{"compound": "Na3BrI2", "space_group": "I4/mmm", "method": "PET-OMAD-S (machine-learned potential)", "formation energy from the elements [eV per atom]": -1.46}
{"compound": "Mg8SbAs3N2", "space_group": "Amm2", "method": "vdW-DF3-opt2", "remark": "doubtful: it includes the strain energy of another functional's geometry", "formation energy from the elements [eV per atom]": -0.63}
{"compound": "AgTl2CrCl6", "space_group": "C2/m", "method": "r2SCAN", "remark": "doubtful: it includes the strain energy of another functional's geometry", "formation energy from the elements [eV per atom]": -1.21}
{"compound": "V2Cr2Al5", "space_group": "Immm", "method": "PET-OMat-S (machine-learned potential)", "formation energy from the elements [eV per atom]": -0.08}